Calculated properties

- TeSe (I4/mmm), (0 0 1) surface, outermost layer Se, subsurface Te: r2SCAN+rVV10 half the trace of the surface stress tensor (tensile positive) 0.2 N/m
- Sc3Ni4Ge4 (Immm), (121) surface, ending in Ni over Ge: r2SCAN half the trace of the surface stress tensor (tensile positive) 0.5 N/m
- TiNbSbO6 (P-1), (0 1 -1) surface, outermost layer O (out of NbO), subsurface O, O, Nb (out of NbO) and Sb: r2SCAN half the trace of the surface stress tensor (tensile positive) 0.0 N/m
- PtHg4 (Im-3m), (110) surface, ending in half a plane of Hg over PtHg2: r2SCAN half the trace of the surface stress tensor (tensile positive) 0.2 N/m
- LaSbS (P4/nmm), (0 0 1) surface, outermost layer S, subsurface La: r2SCAN+rVV10 half the trace of the surface stress tensor (tensile positive) 2.1 N/m
- Cs2(UO2)2(SO4)3 (P-421m), (001) surface, ending in half a plane of Cs over Cs: r2SCAN half the trace of the surface stress tensor (tensile positive) 0.1 N/m
- C4H3KN2O4 (C2/c), (001) surface, ending in H over CO: r2SCAN+rVV10 half the trace of the surface stress tensor (tensile positive) 0.1 N/m
- Y3Au (Pnma), (0 0 1) surface, outermost layer Au, subsurface Y: r2SCAN half the trace of the surface stress tensor (tensile positive) -0.2 N/m
- Sc3S4 (C2/m), (2 0 1) surface, outermost layer S, subsurface Sc: r2SCAN half the trace of the surface stress tensor (tensile positive) 1.3 N/m
- YHfRh2 (P4/mmm), (0 0 1) surface, outermost layer a half layer of Y, subsurface Rh: r2SCAN half the trace of the surface stress tensor (tensile positive) 2.8 N/m
- CeOs4B4 (P4_2/n), (1 0 0) surface, outermost layer B, subsurface B and Os: r2SCAN half the trace of the surface stress tensor (tensile positive) 0.5 N/m
- Y3Mg3Ir2Pd (P-62m), (10-10) surface, outermost layer Y, subsurface Ir: r2SCAN half the trace of the surface stress tensor (tensile positive) 0.4 N/m